## N5 Ta3 Zr2 [No. 166]
MACE-MPA-0 (machine-learned potential) results
formation energy: -1.27 eV per atom

## Bi1 Sb1 Te3, sheet
LDA results
remark: doubtful
ionization energy: 4.38 eV